DFT results

crystal	system	theory	r_Sc–Br (bond cleaved in the reaction) [Å]	Sc–Br Mayer BO (bond cleaved in the reaction)	d(Ge–Br) for the bond formed by the reaction [Å]	Mayer bond order (MBO) of the Ge–Br bond created during the reaction
the reactant complex of the gas-phase abstraction ScBr3 + GeH3 → ScBr2 + GeH3Br	doublet	ωB97X-D3(BJ)	2.43	1.06	3.66	0.00